Calculated properties

HSE06 predicts that a neutral vacancy on the Ru sublattice in WRu₃Ge₄ (R3, #146) (32-atom supercell, referenced to the pure elements) (remark: doubtful: it includes the strain energy of another functional's geometry) has an E_form of 1.4 eV.
PBEsol predicts that a neutral vacancy on the O sublattice (site 4 of 4) in PdCuP₂O₇ (C2, #5) (33-atom supercell, referenced to the pure elements) (remark: not the ground state; doubtful) has an E_form of 3.1 eV.
HSE06 predicts that neutral Ni on the Ru site (next to 9 Al, 1 Ni and 4 Ru) in Ru₂NiAgAl₆ (Amm2, #38) (30-atom supercell, referenced to the pure elements) (remark: doubtful: it includes the strain energy of another functional's geometry) has an E_form of 1.6 eV.
PBEsol predicts that a neutral vacancy on the O sublattice in Fe₂Zn₂OTe₃ (P222₁, #17) (32-atom supercell, referenced to the pure elements) has an E_form of 2.5 eV.
r2SCAN gives a neutral vacancy on the Se sublattice in CdZn₂SeTe₂ (C222, #21) (24-atom supercell, referenced to the pure elements) an E_form of 3.7 eV.
MS0 predicts that neutral N at an interstitial site in titanium monotelluride (TiTe) (I4₁md, #109) (Ti-rich case, periodic cell with 36 atoms) (remark: doubtful: it includes the strain energy of another functional's geometry) has an E_form of -0.2 eV.
LAK gives neutral Ar at an interstitial site in RbFeO₆I (P312, #149) (27-atom supercell, referenced to the pure elements) (remark: doubtful: it includes the strain energy of another functional's geometry) an E_form of 1.1 eV.
PBEsol gives neutral Pt on the Ag site in PtAu₄Ag (Cmmm, #65) (36-atom supercell, referenced to the pure elements) (remark: doubtful) an E_form of 0.1 eV.
r2SCAN predicts that a neutral Se interstitial in La3GeSe2 (Immm) (30-atom cell, from the pure elements) has an E_form of 0.4 eV.
PBEsol+D3 gives a neutral Cd vacancy (next to 4 Se) in Cd4Se3Te (Amm2) (32-atom cell, from the pure elements) (remark: doubtful: it includes the strain energy of another functional's geometry) an E_form of 3.4 eV.
r²SCAN+SOC predicts that a neutral vacancy in fcc zirconium (27-atom supercell, referenced to the pure elements) (remark: doubtful: it includes the strain energy of another functional's geometry) has an E_form of 2.2 eV. When Zr (β (bcc), Im-3m) is measured, the vacancy formation energy is 1.75 eV.
r²SCAN+D3(BJ) predicts that a neutral Li-on-Sc antisite in LiScTi2O6 (R3) (40-atom cell, from the pure elements) (remark: doubtful: it includes the strain energy of another functional's geometry) has an E_form of 8.8 eV.
PET-OMat-S (machine-learned potential) predicts that a neutral Rb vacancy (6-fold site) in Rb3CrH6 (Fm-3m) (40-atom cell, from the pure elements) has an E_form of 0.8 eV.
SOGGA11 gives a neutral C vacancy (site 1 of 6) in Nb3WSi2C6 (P3m1) (36-atom cell, from the pure elements) (remark: doubtful: it includes the strain energy of another functional's geometry) an E_form of 1.9 eV.
PET-OMat-S+D3(BJ) (machine-learned potential) gives a neutral S vacancy (next to 1 Hg and 5 Mg) in Mg3HgS4 (Cmmm) (32-atom cell, from the pure elements) an E_form of 1.8 eV.
BEEF-vdW gives a neutral vacancy on the Ti sublattice (site 2 of 3) in Ti₅Ga₂N₃ (R3̄m, #166) (40-atom supercell, referenced to the pure elements) (remark: doubtful: it includes the strain energy of another functional's geometry) an E_form of 3.1 eV.
PBEsol gives a neutral vacancy on the Y sublattice in YScCu (P31m, #157) (27-atom supercell, referenced to the pure elements) an E_form of 2.8 eV.
PBEsol gives a neutral vacancy on the Pd sublattice (10-fold site) in Pd₇BiAs₂ (Fmmm, #69) (30-atom supercell, referenced to the pure elements) an E_form of 0.8 eV.
LDA gives a neutral Ca vacancy in CaSnBr4 (C2/m) (36-atom cell, from the pure elements) an E_form of 6.7 eV.
HSE06 gives a neutral S vacancy (site 2 of 3) in CdHg7S3Te5 (P1) (32-atom cell, from the pure elements) (remark: doubtful: it includes the strain energy of another functional's geometry) an E_form of 1.0 eV.
PBEsol predicts that neutral Pt on the Cu site in Mg₄PtCu (I422, #97) (48-atom supercell, referenced to the pure elements) has an E_form of -1.6 eV.
HSE06 gives a neutral O vacancy in Zr4C3O (Cmmm) (32-atom cell, from the pure elements) (remark: doubtful: it includes the strain energy of another functional's geometry) an E_form of 5.2 eV.
SCAN+rVV10 gives a neutral vacancy on the Au sublattice (next to 1 Au, 1 In and 6 Sn) in PdAu₃In₃Sn₃ (P3m1, #156) (30-atom supercell, referenced to the pure elements) (remark: doubtful: it includes the strain energy of another functional's geometry) an E_form of 1.4 eV.
r²SCAN+rVV10 predicts that a neutral vacancy on the O sublattice (site 2 of 4) in ScCu₄Ga₃O₈ (P2/m, #10) (32-atom supercell, referenced to the pure elements) (remark: doubtful: it includes the strain energy of another functional's geometry) has an E_form of 5.2 eV.